triphylite (LiFePO₄)
functional: hybrid DFT (HSE06)
relative volume increase over the lattice with all lithium extracted: 4.2 %
average voltage for full Li extraction: 3.19 V
avg. E_bind per Li atom: 3.19 eV
calculated energy gap Eg of the framework with all Li atoms removed: 3.90 eV
energy above the convex hull of competing phases for the host emptied of all lithium: 30 meV/atom

triclinic Li7 Mn9 O32 Rh7 [P1]
functional: r2SCAN+U
relative volume increase over the lattice with all lithium extracted: 0.0 %
average voltage for full Li extraction: 4.59 V
avg. E_bind per Li atom: 4.59 eV
energy above the convex hull of competing phases for the host emptied of all lithium: 164 meV/atom
maximum strain on full Li extraction: 0.2 %